Computed values

1. BaGa2Se2Te2 (Cccm), neutral Te-on-Ga antisite, 42-atom cell, from the pure elements: PET-MAD-S 1.6 (machine-learned potential) E_form 2.93 eV
2. SrIrBN (P4/nmm, no. 129), O at the N position (O_N), substituted fraction x = 1/8: r2SCAN density of states within about 0.4 eV of the Fermi energy 0.329 states/eV per atom
3. SrCaIr3Rh (R3m, no. 160): PBEsol volume 18.0 Å³/atom
4. SrSnP2O8 (C2/m, no. 12): HISS calculated widest gap in the density of states around EF 6.866 eV, calculated HOMO-LUMO energy gap ΔEHL 6.866 eV [experiment: SrSnP2O8 (phase not stated): optical gap 3.76 eV (UV absorption edge, UV-Vis absorption)]